Simulation summary

- (112̄2) trigonal CaO₆TeTi surface [P312], top layer O, then 2 O: r²SCAN shift of the outer O atoms toward the vacuum, relative to the slab midplane -0.12 Å
- (101̄1) rhombohedral titanium iron nickel antimonide Ti₂FeNiSb₂ surface [R3m], top layer Ni, then Sb: r²SCAN workfunction 4.12 eV
- tetragonal magnesium copper arsenide MgCuAs [P4/nmm], V_Mg center, under the most favorable growth conditions for the defect: r2SCAN with HSE06 band edges defect formation energy E^f for a mid-gap Fermi level -0.16 eV
- hafnon (HfO₄Si), P_Si-Y_Hf pair: PBE0 binding energy Eb (P_Si• + Y_Hf× -> (P_Si-Y_Hf)•, energy cost of separating the pair) 0.19 eV, binding energy Eb (P_Si• + Y_Hf′ -> (P_Si-Y_Hf)×, energy cost of separating the pair) 0.49 eV, binding energy Eb (P_Si′ + Y_Hf′ -> (P_Si-Y_Hf)′′, energy cost of separating the pair) 0.00 eV